DFT results

| Compound | Method | Shortest distance across [Å] | Interface dipole [eV] |
|---|---|---|---|
| hexagonal Re(0001) on rhombohedral B<sub>6</sub>P(10-11) | r²SCAN+rVV10 | 2.26 | -0.60 |
| hcp Tl(10-10) on monoclinic SrSiO<sub>3</sub>(11-1) | r²SCAN+rVV10 | 2.66 | 0.05 |
| orthorhombic Ta<sub>3</sub>S<sub>2</sub>(010) on c-BN(110) | r²SCAN+rVV10 | 3.10 | -0.01 |
| I4/m Zr5Te4(100) on Ia-3 Gd2O3(110) | r²SCAN+rVV10 | 2.06 | 1.94 |
| α2-Ti<sub>3</sub>Al(20-21) on tetragonal Cu<sub>2</sub>ZnSiTe<sub>4</sub>(103) | r²SCAN+rVV10 | 2.50 | -0.53 |
| Pm-3m NiAl(110) on P63/mmc MoS2(0001) | r²SCAN+rVV10 | 2.23 | -0.08 |
| α-Ti<sub>2</sub>Se(010) on CaFe2O4-type SrY<sub>2</sub>O<sub>4</sub>(100) | r²SCAN+rVV10 | 1.85 | 2.13 |
| orthorhombic CaTi<sub>2</sub>O<sub>4</sub>(001) on tetragonal Si<sub>3</sub>Ge(210) [diamond structure (310)] | r²SCAN+rVV10 | 1.79 | -1.97 |
| tetragonal SrGa<sub>4</sub>(112) on orthorhombic MgB<sub>4</sub>(101) | r²SCAN+rVV10 | 2.16 | 0.60 |
| rhombohedral Y<sub>2</sub>C(10-14) on cubic ZnS(110) | r²SCAN+rVV10 | 2.10 | -1.98 |
| Pa-3 PdSb2(100) on P4/nmm LaOCl(001) | r²SCAN+rVV10 | 3.13 | 0.02 |
| cubic LaSb(100) on c-BN(110) | r²SCAN+rVV10 | 2.53 | -0.55 |
| hexagonal MnSb(10-10) on rhombohedral BaTiO<sub>3</sub>(11-20) | r²SCAN+rVV10 | 1.87 | 1.11 |
| cubic HfRu(110) on orthorhombic Ca<sub>2</sub>Sn(100) | r²SCAN+rVV10 | 2.56 | 2.03 |
| tetragonal Y<sub>2</sub>BiO<sub>2</sub>(103) on zircon-type HfSiO<sub>4</sub>(110) | r²SCAN+rVV10 | 1.91 | -0.70 |
| cubic YSe(100) on perovskite SrBiO<sub>3</sub>(10-1) | r²SCAN+rVV10 | 1.99 | -0.73 |